Computed values

Ir(CH2CHCH2)3 adsorbed on the Ir(111) surface precovered with 5.6 × 10^14 CO/cm², cell cross-section 1.61 nm^2; rev-vdW-DF2; shortest C–Ir bond length between adsorbate and surface: 2.17 Å; max. Ir-C bond length (adsorbate): 2.24 Å; r_max(C–C), adsorbate-internal bonds: 1.47 Å